Simulation summary

W2S3Se, sheet by GGA-PBE (remark: doubtful) => electron affinity 3.45 eV
BiSbSe2Te, sheet, +4% uniaxial strain along a shortest lattice vector by HSE (remark: doubtful) => electron affinity 4.88 eV